{"formula": "CCa2Co2Ge2", "sg": "C2/m", "xc": "PET-OMat-S (machine-learned potential)", "bulk modulus [GPa]": 74}
{"formula": "magnesium sulfide (MgS)", "sg": "P42/mnm", "case": "(110) in-plane biaxial strain of +2%, no out-of-plane cell relaxation", "expt.": "unstrained MgS (Fm-3m): refractive index = 2.271 (at 589 nm, 298 K)", "xc": "HSE06+BSE", "index of refraction at 589 nm (excitons included)": 2.246}
{"formula": "Sc4As3Se", "sg": "Cmmm", "xc": "vdW-DF-C09", "remark": "doubtful: it includes the strain energy of another functional's geometry", "formation energy [eV per atom]": -1.61}
{"formula": "AlMgPb2Y", "sg": "P3m1", "xc": "PBEsol", "N(E) within ~0.2 eV of EF [states/eV per atom]": 0.210, "G_Hill [GPa]": 25.02, "Young's modulus (Voigt–Reuss–Hill average) [GPa]": 64.73, "elastic stiffness coefficient c11 [GPa]": 86.44, "elastic stiffness coefficient c12 [GPa]": 37.43, "elastic stiffness coefficient c13 [GPa]": 34.66}
{"formula": "AuMnPt6", "sg": "Fm-3m", "xc": "AM05", "remark": "not the ground state; doubtful: it includes the strain energy of another functional's geometry", "formation energy [eV per atom]": -0.07}
{"formula": "AsIn3S3", "sg": "Cm", "case": "uniaxial strain ∥ [001]: +1.5%", "xc": "r²SCAN", "calculated bandgap [eV]": 0.62}
{"formula": "Au5Sc", "sg": "P-62m", "xc": "r²SCAN", "mean atomic volume [Å³/atom]": 17.9}
{"formula": "lead hexafluorozirconate (PbZrF6)", "sg": "Fm-3m", "xc": "PBEsol", "εs": 9.1}